a mean-field microkinetic model on rev-vdW-DF2 (worse than guessing on published processes) gives thermal ALD W on W(110), pulse sequence W(CO)6 → O2 → CH3OH (doses: 10 Pa for 2 s then 100 Pa for 10 s then 100 Pa for 10 s, with 5 s purges) (remark: this model missed its lab check; the model has no sink for the precursor's carbon, so any that stays limits growth; saturation is unsure, as dense layers rebuild the surface; self-limited growth) a net W loading per cycle at T = 300 °C of 0.20 atoms/nm² and a net W loading per cycle at T = 400 °C of 0.27 atoms/nm².